Crystal  System  Functional  Remark  log10 k_fwd (s⁻¹) at 200 °C  log10 k_fwd (s⁻¹) at 300 °C  log10 k_fwd (s⁻¹) at 400 °C  log10 of the reverse rate coefficient in s⁻¹ per surface site at 300 °C, for unit coverages of the reacting species  log10 γ (reaction probability per gas-phase collision with the surface, no blocking by the layer, 300 °C)
the reaction H2O* → OH* + H* on Ru(0001) precovered with 6.9 Cl per nm²  1.02 nm² cell  harmonic transition-state theory on optB88-vdW//rev-vdW-DF2  the same calculation in rev-vdW-DF2 missed its lab check on clean surfaces' barriers  0.6  2.9  4.5  7.9  -7.6